{"formula": "H2 on the (001) face of Al/Cu-terminated η2-CuAl in the b < c < a setting", "xc": "r2SCAN+rVV10//rev-vdW-DF2", "remark": "the same calculation in rev-vdW-DF2 missed its lab check", "surface binding energy of the adsorbate, Eb (negative if bound) [eV]": -0.05}